Calculated properties

HSE06+D3(BJ) run on sulfur-vacancy–fluorine complex near the interface of amorphous-HfO2-capped monolayer WS2, d = 1.5 Å from interface 1 into ML WS2 (remark: one site in one model; one charge is only metastable; includes a wider rearrangement of the stack; its depth differs with its charge; this method missed its lab check) finished: Et − EV (-2/-3, ML WS2) = 2.15 eV